First-principles data

[PBE0-D3(BJ)//ωB97X-D3(BJ)] gas-phase dissociative ionization e⁻ + TaCl4(OiPr) → TaCl3(OiPr) + Cl⁺ + 2 e⁻ (remark: not checked against measurements): thermochemical threshold energy at 0 K = 16.90 eV
[r2SCAN-D4//ωB97X-D3(BJ)] dissociative attachment process e + CHF2CF2 → F + C2HF3⁻ in the gas phase, parent molecule: 1,1,2,2-tetrafluoroethyl radical (remark: not checked against measurements): thermochemical threshold energy at 0 K = 3.21 eV